orthorhombic Si5As2 (Cmcm, #63); HSE06; calculated band gap: 0.9 eV
triclinic Rb4Re2O9 (P1, #1); r2SCAN0; heat of formation: -1.9 eV per atom